trigonal TaSn2 in P3212, trigonal, point defect Pb_Sn, 1 in 18 | r2SCAN+SOC (remark: doubtful: it includes the strain energy of another functional's geometry) | substitution energy E_sub 0.8 eV
tetragonal Mg4Pd5Cu in P4/mmm, tetragonal, point defect Pt_Pd (next to 4 Cu, 4 Mg and 6 Pd), 1 in 20 | vdW-DF2 | substitution energy E_sub -0.2 eV
Cs2PdH2 in I4/mmm, Rb substituting for Cs, 1 in 10 | r2SCAN+D3(BJ)+SOC (remark: doubtful: it includes the strain energy of another functional's geometry) | substitution energy E_sub 0.1 eV
NiWO4 in P2/c, Y substituting for W, 1 in 4 | HSE06 (remark: not the ground state; doubtful: it includes the strain energy of another functional's geometry) | substitution energy E_sub 2.8 eV